DFT results

Experimentally, GaAs (F-43m) has a defect level above the valence band of 1.27 eV (for V, acceptor) and a defect level below the conduction band of 0.14 eV (for V, V-related electron trap, V on Ga site, acceptor, DLTS).
Task: estimate the hybrid DFT (HSE06) result for a vanadium-for-gallium substitution in WZ GaAs.
Answer: transition level ε(0/-1) measured from the VBM 1.11 eV and transition level ε(0/-1) measured down from the CBM 0.24 eV

Task: estimate the r2SCAN+rVV10 result for the (100) surface of TeO2 in C2/c (ending in O over Te).
Answer: out-of-plane displacement of outer oxygen atoms (positive away from the slab centre) -0.05 Å

Q: What does r2SCAN with HSE06 band edges give for a Ti_Al center in Al2Si2O7 in C2/c, #15?
A: The transition level ε(+1/0) measured from the VBM is 3.67 eV, the transition level ε(+1/0) measured down from the CBM is 3.52 eV, the transition level ε(0/-2) measured from the VBM is 6.21 eV and the transition level ε(0/-2) measured down from the CBM is 0.97 eV.

Task: estimate the DD-RSH-CAM result for a Mg_Na center in Rb2NaHoF6 in I4/m, #87 (remark: further charges may be stable; 4f levels left out).
Answer: transition level ε(+1/-1) measured from the VBM 12.03 eV and transition level ε(+1/-1) measured down from the CBM 1.18 eV

Task: estimate the DD-RSH-CAM result for a Li_Ca center in ordered Ba0.5Ca0.5Ga2O4 in Imm2, #44.
Answer: transition level ε(+1/-1) measured from the VBM 2.65 eV and transition level ε(+1/-1) measured down from the CBM 4.13 eV

Task: estimate the r2SCAN with HSE06 band edges result for a N_O center in cubic Y2O3 in Ia-3, #206.
Answer: no. of unpaired e⁻ (charge +3) 2, no. of unpaired e⁻ (charge +2) 1, no. of unpaired e⁻ (charge +1) 0.00, no. of unpaired e⁻ (charge 0) 1 and no. of unpaired e⁻ (charge -1) 0.00

Q: What does r2SCAN with HSE06 band edges give for a N_P center in Ag3P11 in Cm, #8 (2a position with (x, y, z) = (0.81, 0, 0.04))?
A: The 0–0 transition energy for hole capture starting from charge state -2 is 1.18 eV, the dFC (hole capture, initial charge state -2) is 0.32 eV, the ⟨ħω⟩ (h⁺ capture, initial q = -2) is 18 meV, the lower bound on the Huang–Rhys factor S for hole capture in charge state -2 is 17.3, the classical barrier ΔEb for non-radiative hole capture in the -2 charge state is 0.60 eV and the emission peak energy for radiative hole capture in charge state -2 is 0.87 eV.

Q: What does r2SCAN with HSE06 band edges give for a V_O center in Cd2B2O5 in P-1, #2 (2i site at (0.27, 0.7, 0.06)) (remark: further charges may be stable)?
A: The transition level ε(+2/0) measured from the VBM is 2.58 eV and the transition level ε(+2/0) measured down from the CBM is 1.78 eV.